DFT results

When the (310) facet of gamma-Li3PO4 (terminated by 2 Li (out of Li6P2O4), with O, O, Li4P2O4 (out of Li6P2O4) and O beneath) is calculated with r²SCAN, the E_surf is 0.61 J/m^2. We ran r2SCAN+U on a random alloy of Ni0.667Co2.333V2O8 (Cmce) and found that its mean Ni–O NN distance is 2.07 Å and its mean Co–O NN distance is 2.09 Å. We ran r²SCAN on a random alloy of Sc0.25Hf0.75B2 (P6/mmm) and found that its E_mix is -19.7 meV/atom, its ΔH_mix/[x(1 − x)] is -0.315 eV per shared site, its mass per unit volume is 9.32 g/cc and its relative volume of mixing ΔV_mix/V_Vegard is -0.2 %. When O on As's site in Ba3As14 (P21/c) (site 4e at 0.39 0.56 0.82, in the growth that favours it most) is calculated with r2SCAN+rVV10 with HSE06 band edges, the midgap formation energy is 1.58 eV. When P_S in GeAsS (Pnna) is calculated with HSE06, the transition level ε(0/+) measured from the VBM is 0.97 eV, the transition level ε(0/+) measured down from the CBM is 1.62 eV, the transition level ε(-/0) measured from the VBM is 1.21 eV and the transition level ε(-/0) measured down from the CBM is 1.38 eV. When the (103) facet of Hf2Hg (I4/mmm) (Hf2Hg-terminated, with Hf2Hg beneath) is calculated with r²SCAN, the direction-averaged surface stress (tensile positive) is 2.4 N/m. When Ti and Zr on each other's sites in ZrTi2O (Cmmm) (charge: 0) is calculated with r²SCAN, the ΔE for site exchange of a nearby atom pair is 0.54 eV. We ran r²SCAN on the (001) facet of CrB-type ScGa (ScGa-terminated, with ScGa beneath) and found that its outward relaxation of surface Sc atoms relative to the slab center is -0.12 Å and its outward relaxation of surface Ga atoms relative to the slab center is -0.01 Å.